First-principles data

Formula; Symmetry; Theory; Calculated difference between the direct and fundamental G0W0 band gaps without excitonic effects [eV]
C8H10BN; P2_1; G0W0 from r2SCAN; 0.00